[PET-OMat-S (machine-learned potential)] Ag₂Se₂Sr (I4/mmm, tetragonal): G_VRH = 15.78 GPa, polycrystalline Young's modulus (Hill) = 42.84 GPa, elastic stiffness constant C11 = 86.69 GPa, elastic stiffness constant C12 = 29.11 GPa, elastic stiffness constant C13 = 32.72 GPa, elastic stiffness constant C33 = 87.01 GPa
[MACE-MPA-0 (machine-learned potential)] BeN₂Pb (I4̄2d, tetragonal): G_VRH = 70.43 GPa, polycrystalline Young's modulus (Hill) = 183.7 GPa, elastic stiffness constant C11 = 230.7 GPa, elastic stiffness constant C12 = 127.1 GPa, elastic stiffness constant C13 = 123.1 GPa, elastic stiffness constant C33 = 200.9 GPa
[MACE-MPA-0+D3(BJ) (machine-learned potential)] Bi₃In₅SnTe (P1, triclinic): G_VRH = 10.38 GPa, polycrystalline Young's modulus (Hill) = 28.50 GPa, highest Γ-point phonon frequency of the simulation cell = 180.1 cm⁻¹, polycrystalline Poisson's ratio ν (Hill average) = 0.373, isotropic aggregate V_P = 2.804 km/s, transverse acoustic velocity v_T in polycrystalline form = 1.262 km/s
[MACE-MPA-0 (machine-learned potential)] Ge₂Pd₃Pt₃Si (Amm2, orthorhombic): G_VRH = 44.73 GPa, polycrystalline Young's modulus (Hill) = 124.4 GPa, polycrystalline Poisson's ratio ν (Hill average) = 0.390, isotropic aggregate V_P = 4.355 km/s, transverse acoustic velocity v_T in polycrystalline form = 1.849 km/s, Debye temperature Θ_D from the average sound velocity = 251.2 K
[MACE-MPA-0 (machine-learned potential)] Nb₂VZn (P4/mmm, tetragonal): G_VRH = 35.30 GPa, polycrystalline Young's modulus (Hill) = 97.83 GPa, elastic stiffness constant C11 = 176.3 GPa, elastic stiffness constant C12 = 132.7 GPa, elastic stiffness constant C13 = 118.7 GPa, elastic stiffness constant C33 = 192.4 GPa
[MACE-MPA-0 (machine-learned potential)] Mn₄NiPt₃ (P4/mmm, tetragonal): G_VRH = 62.23 GPa, polycrystalline Young's modulus (Hill) = 167.5 GPa, elastic stiffness constant C11 = 236.9 GPa, elastic stiffness constant C12 = 124.3 GPa, elastic stiffness constant C13 = 174.0 GPa, elastic stiffness constant C33 = 218.4 GPa
[SevenNet-l3i5 (machine-learned potential)] O₂SiV (R3̄m, rhombohedral): G_VRH = 150.4 GPa, polycrystalline Young's modulus (Hill) = 393.4 GPa, elastic stiffness constant C11 = 409.1 GPa, elastic stiffness constant C12 = 208.8 GPa, elastic stiffness constant C13 = 109.3 GPa, elastic stiffness constant C33 = 1870 GPa
[MACE-MPA-0 (machine-learned potential)] Pt₄Ru (R3̄m, rhombohedral): G_VRH = 78.69 GPa, polycrystalline Young's modulus (Hill) = 215.3 GPa, elastic stiffness constant C11 = 423.6 GPa, elastic stiffness constant C12 = 220.2 GPa, elastic stiffness constant C13 = 188.3 GPa, elastic stiffness constant C33 = 407.0 GPa
[DFT (r2SCAN)] Sc2S3 (Immm): G_VRH = 41.10 GPa, polycrystalline Young's modulus (Hill) = 101.7 GPa, polycrystalline Poisson's ratio ν (Hill average) = 0.237, isotropic aggregate V_P = 6.460 km/s, transverse acoustic velocity v_T in polycrystalline form = 3.792 km/s
[DFT-PBEsol] AcCs₂LaS₄ (P2/m, monoclinic): G_VRH = 20.65 GPa, polycrystalline Young's modulus (Hill) = 52.62 GPa, polycrystalline Poisson's ratio ν (Hill average) = 0.274, isotropic aggregate V_P = 3.705 km/s, transverse acoustic velocity v_T in polycrystalline form = 2.068 km/s, Debye temperature Θ_D from the average sound velocity = 214.4 K
[PET-OMat-S (machine-learned potential)] Ni2AuIn (P4/mmm): G_VRH = 55.30 GPa, polycrystalline Young's modulus (Hill) = 146.9 GPa, polycrystalline Poisson's ratio ν (Hill average) = 0.328, isotropic aggregate V_P = 4.237 km/s, transverse acoustic velocity v_T in polycrystalline form = 2.142 km/s, Debye temperature Θ_D from the average sound velocity = 291.3 K
[PET-OMat-S (machine-learned potential)] Zn5HgS2Te4 (P3m1): G_VRH = 19.19 GPa, polycrystalline Young's modulus (Hill) = 50.38 GPa, elastic stiffness constant C11 = 66.82 GPa, elastic stiffness constant C12 = 32.73 GPa, elastic stiffness constant C13 = 28.53 GPa, elastic stiffness constant C33 = 92.51 GPa
[DFT-PBEsol] Ba2Al3GaO8 (P1): G_VRH = 38.54 GPa, polycrystalline Young's modulus (Hill) = 99.76 GPa, highest Γ-point phonon frequency of the simulation cell = 885.0 cm⁻¹, polycrystalline Poisson's ratio ν (Hill average) = 0.294, isotropic aggregate V_P = 5.498 km/s, transverse acoustic velocity v_T in polycrystalline form = 2.969 km/s
[PET-OMAD-S (machine-learned potential)] C₆HfTa₄V (P3̄m1, trigonal): G_VRH = 170.8 GPa, polycrystalline Young's modulus (Hill) = 428.0 GPa, elastic stiffness constant C11 = 508.8 GPa, elastic stiffness constant C12 = 159.8 GPa, elastic stiffness constant C13 = 201.6 GPa, elastic stiffness constant C33 = 459.0 GPa
[MACE-MPA-0 (machine-learned potential)] Y2RuSi (P4/mmm): G_VRH = 29.39 GPa, polycrystalline Young's modulus (Hill) = 79.51 GPa, elastic stiffness constant C11 = 114.7 GPa, elastic stiffness constant C12 = 85.45 GPa, elastic stiffness constant C13 = 72.51 GPa, elastic stiffness constant C33 = 119.8 GPa
[PET-OMAD-S (machine-learned potential)] AgPdTi₆ (Pm3̄, cubic): G_VRH = 56.65 GPa, polycrystalline Young's modulus (Hill) = 147.8 GPa, elastic stiffness constant C11 = 208.1 GPa, elastic stiffness constant C12 = 84.59 GPa, elastic stiffness constant C44 = 53.49 GPa, polycrystalline Poisson's ratio ν (Hill average) = 0.304